First-principles data

- tetragonal SrTiO3(001) with a SrO top layer, initially bare, after 5.0 HCl per nm² are adsorbed, 1.21 nm² cell: r2SCAN+rVV10 (remark: a rebuilt layer, which a real surface needn't reach; from a provisional projection) mean H-O ICOHP (added H bonded to 1 O) -9.47 eV, mean H-O bond order ICOBI (added H bonded to 1 O) 0.76
- HF/fluorinated anatase TiO2(001) at 0.8 HF per nm², with 4.7 terminal F per nm², 1.28 nm² cell: r2SCAN+rVV10 (remark: a rebuilt layer, which a real surface needn't reach; from a provisional projection) mean H-O ICOHP (added H bonded to 1 O) -9.48 eV, mean H-O bond order ICOBI (added H bonded to 1 O) 0.77